Nb2HfSe6 (space group C2/m), two-dimensional crystal, 1L by r²SCAN+D3(BJ) => average nearest-neighbor distance 2.607 angstrom, thickness d from the bottommost to the topmost atom 3.350 angstrom, length of lattice vector a 3.579 angstrom, unit cell dimension b 18.65 angstrom